Relaxed structures from a DFT study of the recoil ejection of SiF from the surface of a rearranged form of amorphous Si3N4 with NH2 and NH, then modified (added HF: 0.9 per nm²)

They can include metastable forms, forms that only their symmetry keeps from distorting, and reference structures, such as a clean host or a free molecule. Many lattices were held, and may come from another functional. Learned potentials proposed many of the starting structures, and made any amorphous part.

A slab (1 F, 29 H, 46 N and 31 Si atoms), relaxed in r2SCAN with the first 39 atoms held:
107
Lattice="10.7284 0 0 0.5929 10.8538 0 0 0 24.3" pbc="T T F"
H 2.188 4.547 2
H 5.754 2.33 2.18
H 10.494 4.261 2.169
H 3.997 7.335 2.398
H 6.981 8.052 2.417
H 3.483 2.948 2.589
H 6.258 10.457 2.727
H 5.228 4.859 2.786
Si 1.007 4.577 2.898
H 1.956 8.568 3.009
H 10.335 1.802 3.179
N 3.734 6.919 3.282
Si 5.192 1.868 3.478
N 3.711 2.662 3.536
N 8.811 6.255 3.483
H 2.967 10.382 3.474
N 5.474 0.144 3.553
H 8.732 0.884 3.606
H 11.187 8.916 3.608
N 0.959 6.191 3.706
Si 7.428 7.49 3.714
N 8.138 0.096 3.828
Si 4.791 5.75 3.882
Si 2.231 7.385 3.867
N 10.335 8.554 4.019
N 1.193 3.546 4.276
Si 10.277 6.88 4.401
N 3.258 10.443 4.433
Si 10.619 2.415 4.501
N 6.178 6.616 4.522
Si 6.697 0.455 4.707
N 6.376 2.136 4.839
Si 2.889 3.427 4.774
Si 9.291 9.658 4.783
Si 8.696 4.95 4.914
N 7.897 8.588 4.904
N 9.094 3.269 4.985
N 3.942 4.813 5.137
N 2.371 7.853 5.543
Si 2.186 0.758 5.647
N 0.467 1.105 5.584
Si 3.5 9.248 5.634
Si 7.526 2.993 5.793
N 9.795 5.951 5.793
N 7.302 4.713 5.942
N 3.015 2.225 6.018
N 4.999 8.628 6.098
Si 6.69 8.968 6.121
Si 6.496 6.216 6.239
N 6.977 10.676 6.309
N 9.546 10.468 6.393
Si 3.99 4.995 6.834
Si 10.453 0.219 6.946
N 3.229 10.455 6.853
Si 1.961 6.895 6.956
N 2.29 5.173 7.075
N 8.012 2.138 7.219
N 7.119 7.66 7.187
Si 7.701 0.388 7.299
N 5.107 6.194 7.26
Si 10 5.721 7.475
H 5.097 0.805 7.639
N 4.614 3.655 7.646
N 0.906 9.633 7.627
Si 3.537 2.37 7.69
N 0.425 6.972 7.697
Si 4.671 7.826 7.676
H 1.902 9.624 7.751
N 10.521 4.113 7.91
Si 9.409 2.742 8.218
N 3.01 7.546 8.173
N 4.383 1.043 8.343
N 10.414 1.333 8.314
H 5.207 3.844 8.443
Si 1.487 4.314 8.378
Si 3.948 10.535 8.445
N 8.662 5.946 8.524
N 2.137 2.729 8.65
Si 10.927 8.434 8.585
Si 8.021 7.493 8.652
N 4.911 9.134 8.807
N 9.302 8.645 8.89
N 7.331 0.062 8.964
H 5.866 9.442 8.972
H 8.433 5.136 9.107
H 6.638 0.728 9.305
Si 1.116 1.505 9.329
N 2.108 0.113 9.549
N 8.589 3.231 9.658
N 1.878 5.36 9.723
Si 2.384 7.028 9.713
H 7.784 2.685 9.94
N 1.161 8.201 10.035
Si 8.329 9.567 9.953
H 2.226 10.173 9.989
N 7.284 8.176 10.064
H 6.33 8.106 10.393
H 9.185 3.442 10.453
H 1.841 4.937 10.647
N 0.517 2.12 10.834
F 3.492 7.119 10.873
H 0.648 8.158 10.909
H 10.454 1.619 11.223
N 8.805 10.133 11.474
H 8.468 0.237 11.649
H 1.227 2.208 11.556
H 8.76 9.571 12.31
